When $\mathrm{N_{O}}$ in bixbyite Y$_2$O$_3$ (q = +2, point group C1) is calculated with DFT-r2SCAN, the N–O bond length at the defect is 1.393 angstrom and the net μ$_{spin}$ is 1 μ_B.
We ran PBEsol at r2SCAN's lattice on $\mathrm{N_{O}}$ in C-type Sc$_2$O$_3$ (q = +2, point group C1) and found that its N–O bond length at the defect is 1.368 angstrom.